- Ni2Sr3O6 (I4/mmm, #139): r²SCAN+U magnetic moment per atom 0.00 Bohr magnetons per atom